Calculated properties

Crystal  Symmetry  Case  Method  Result
CClN  Pmmn  on the lattice of CBrN  GW (G0W0 from r2SCAN)  computed lowest direct band-gap energy E_dir 9.937 eV
CrAl₁₂  Im3̄  -  SevenNet-l3i5 (machine-learned potential)  lowest optical-branch frequency at the BZ center (negative for an imaginary mode) 143.5 cm⁻¹